Calculated properties

Ag$_{2}$CdO$_{4}$ (silver cadmium oxide) (I4$_{1}$/amd), at T = 600 K / r2SCAN / phononic part of the thermal conductivity: 6.1 W/m-K / isotopically pure lattice thermal conductivity: 6.1 W/m-K / phonon thermal conductivity κ$_{ph}$ in grains of size 100 nm: 5.3 W/m-K / lattice component of thermal diffusivity: 2.2 mm²/s / volumetric specific heat at constant volume: 2.71 MJ/(m³ K) / C$_{v}$-weighted anharmonic phonon linewidth as % of frequency: 4.5
ScAlWO$_{6}$ (scandium aluminum tungsten oxide) (P-31c), at T = 300 K / r2SCAN / lattice thermal conductivity κ$_{L}$ in the a direction: 6.5 W/m-K / lattice thermal conductivity along the b axis: 6.5 W/m-K / κ$_{ph}$ ∥ c: 6.1 W/m-K
barium nickel niobate (P-3m1), at T = 300 K / r2SCAN+U / frequency below which phonons contribute 50% of κ$_{L}$ in 100 nm grains: 89 cm^-1 / frequency below which phonons contribute 90% of κ$_{L}$ in 100 nm grains: 314 cm^-1
barium gallate (Cc), free holes / HSE06 + SOC (remark: The holes are so heavy that they may hop rather than move in bands, which the calculation assumes) / Seebeck coefficient α for a doping density of 1e+18/cm³ at 600 K: 811 uV/K / Seebeck coefficient α for a doping density of 1e+19/cm³ at 600 K: 612 uV/K / Seebeck coefficient α for a doping density of 1e+20/cm³ at 600 K: 414 uV/K / Seebeck coefficient α for a doping density of 1e+21/cm³ at 600 K: 217 uV/K
Pb$_{2}$(SeO$_{4}$)F$_{2}$ (C2/c) / r2SCAN / specific heat capacity at constant volume c$_{V}$ (T = 298 K): 0.310 J/(g K)
Ca$_{3}$Ni$_{3}$PdO$_{8}$ (calcium nickel palladium oxide) (R-3m) / r2SCAN+U / root-mean-square displacement of Ca along one axis at 0 K: 0.045 angstrom / root-mean-square displacement of Ni along one axis at 0 K: 0.040 angstrom / root-mean-square displacement of Pd along one axis at 0 K: 0.029 angstrom / root-mean-square displacement of O along one axis at 0 K: 0.053 angstrom
Ba$_{2}$P$_{7}$Cl (P2$_{1}$/m) / r2SCAN+rVV10 / root-mean-square displacement of Ba along one axis at 298 K: 0.121 angstrom / root-mean-square displacement of P along one axis at 298 K: 0.119 angstrom / root-mean-square displacement of Cl along one axis at 298 K: 0.173 angstrom
BaSrGaGeN (P2$_{1}$/m), electrons in the conduction band / HSE06 + SOC / Seebeck coefficient α for a doping density of 1e+18/cm³ at 300 K: -482 uV/K / Seebeck coefficient α for a doping density of 1e+19/cm³ at 300 K: -288 uV/K / Seebeck coefficient α for a doping density of 1e+20/cm³ at 300 K: -116 uV/K / Seebeck coefficient α for a doping density of 1e+21/cm³ at 300 K: -27 uV/K
Al$_{2}$TeS$_{2}$ (I4$_{1}$md) / r2SCAN+rVV10 and r2SCAN / k²_max (thickness-shear mode): 1.1 % / largest effective e$_{31}$ of a substrate-clamped film: 0.17 C m⁻² / maximum piezoelectric energy-harvesting figure of merit (FOM): 0.52 GPa
Mn$_{2}$CoGa intermetallic (Imm2) / r2SCAN / vibrational free energy at 50 K: 35 meV/atom / vibrational free energy at 100 K: 33 meV/atom / vibrational free energy at 200 K: 18 meV/atom / vibrational free energy at 298 K: -8 meV/atom / vibrational free energy at 600 K: -128 meV/atom / vibrational free energy at 1000 K: -347 meV/atom
Na$_{6}$PbO$_{5}$ (sodium lead oxide) (I4mm) / r2SCAN / k²_max (thickness-shear mode): 1.1 % / largest effective e$_{31}$ of a substrate-clamped film: 0.15 C m⁻² / maximum piezoelectric energy-harvesting figure of merit (FOM): 0.3 GPa
NaFe(SeO4)2 (C2/m), at 300 K / r2SCAN+U / median phonon group velocity (heat-carrying modes, minimum-κ direction): 1.2 km s⁻¹ / median lifetime of the phonons responsible for heat conduction along the hardest heat-flow direction: 2.0 ps